Computed values

Calculations on ordered Mg$_{0.5}$Cd$_{0.5}$Te$_{0.25}$Se$_{0.75}$ [#5] with G0W0 with spin-orbit coupling yield a calculated band gap of 2.79 eV.

With DFT (r2SCAN), we obtain for Al$_3$Fe$_4$Si [#139] a volume of 11.7 Å³ per atom.

With r2SCAN+rVV10, we obtain for CdPSbSn [#24] a shear modulus of 24 GPa and a Young's modulus of 62 GPa.

With DFT (r2SCAN), we obtain for GdCoGa5 [P4/mmm] a shear modulus of 63 GPa and a Young's modulus of 154 GPa.

Calculations on Ca$_4$Na$_3$O$_{15}$P$_3$Te [#173] with DFT (r2SCAN) yield a volume of 13.2 Å³ per atom.

Calculations on rocksaline MgMoN$_2$ with AFQMC on cohesion (with the RPA's size correction) yield a cohesive energy by AFQMC of 5.527 eV per atom and a share of the cohesive energy that comes from correlation of 66 %.

With DFT (r2SCAN), we obtain for Th3Al2C2 [I4/mmm] a density of 8.71 g/cm³, an energy above competing phases of 5 meV/atom, a cohesive energy of 6.20 eV/atom and a states at Fermi level of 0.30 per eV per atom.

Calculations on AlLiNi$_3$O$_5$ [#12] with r2SCAN+DMFT at 600 K, paramagnetic yield a largest instantaneous local moment along one axis by DMFT of 1.92 μB, a paramagnet's largest lasting local moment along one axis by DMFT of 1.90 μB and a gap of the paramagnet by DMFT of 5.3 eV.

With DFT (r2SCAN), we obtain for SbTaTi [#139] an energy of formation of -0.39 eV per atom.

With DFT (r2SCAN), we obtain for FeRh$_3$ [#194] a density of 11.25 g/cm³, an energy above competing phases of 20 meV/atom and a states at Fermi level of 0.70 per eV per atom.

Calculations on ZrAuIn [P-62c] with DFT (r2SCAN) yield an energy of formation of -0.52 eV per atom.

With hybrid DFT (HSE06), we obtain for CdGaSbTe [Pmn21] a calculated band gap of 0.94 eV.